Simulation summary

Compound; Symmetry; Case; Functional; Remark; Result
TaWN2; No. 156; (11-20) surface, 4.6 Å thick film; GGA-PBE; -; surface energy 1.29 J/m^2
Si2CGe; No. 156; -; optB88-vdW; -; D(E) averaged from about 0.2 eV below to about 0.2 eV above EF 0.226 states/eV per atom
B2 CoFe; -; -; GGA-PBEsol; doubtful; "D(E) averaged from about 0.4 eV below to about 0.4 eV above EF 0.674 states/eV per atom; spin polarization near the Fermi level -53.66 %"
InGa3Se3S; No. 156; Sb on the Se site (site 3 of 3), 1 in every 12 substituted; PBE+D3(BJ); doubtful: the moment doesn't fit the electron count, so bands are partly filled on this k-mesh; "net spin magnetization integrated over the cell 0.556 μB; largest local magnetic moment (spin contribution) 0.059 μB"
GaAlO3; R3c; Ge substituting for Al, 25% Ge; GGA-PBEsol; doubtful: the moment doesn't fit the electron count, so bands are partly filled on this k-mesh; "net spin magnetization integrated over the cell 0.611 μB; largest local magnetic moment (spin contribution) 0.214 μB"
TaWC; No. 156; -; r²SCAN; -; D(E) averaged from about 0.4 eV below to about 0.4 eV above EF 0.336 states/eV per atom
ZrN; P63/mmc; (10-10) surface, 5.5 Å film; LDA; -; D(E) averaged from about 0.2 eV below to about 0.2 eV above EF 0.221 states/eV per atom
Mo4Se5S3; Cm; -; HSE06@PBE; -; calculated energy gap 1.33 eV
In2SbBi; No. 11; (0 1 0) surface, 9.7 Å thick film; LDA; doubtful; D(E) averaged from about 0.2 eV below to about 0.2 eV above EF 0.364 states/eV per atom
Na2Li2TaNb3O12; R3; -; r2SCAN+D3(BJ); -; mean atomic volume 11.2 Å^3/atom
In3GaN4; P3m1; Mg substituting for Ga, 1 in 4; GGA-PBE; -; "length of lattice vector a 3.505 angstrom; c-axis length 11.36 angstrom; average of the 4 shortest interatomic distances from the doping site 2.149 angstrom; per-atom volume change ΔV/V0 0.586 %"
Mo6PtAl; No. 200; -; r²SCAN; -; length of lattice vector a 4.972 angstrom
argutite (germanium dioxide); -; neutral missing Ge atom, 24-atom supercell, Ge-rich conditions; SevenNet-0+D3(BJ) (machine-learned potential); -; formation energy 11.97 eV
Ti4GaAlC2; No. 187; -; PW91; -; D(E) averaged from about 0.4 eV below to about 0.4 eV above EF 0.391 states/eV per atom
Cu3Ga; P63/mmc; neutral Ga vacancy, 24-atom cell, Ga-rich; PET-OMat-S (machine-learned potential); -; formation energy 1.47 eV
InAlCTe; No. 160; (11-20) surface, 3.6 Å thick film; GGA-PBEsol; -; surface energy 0.46 J/m^2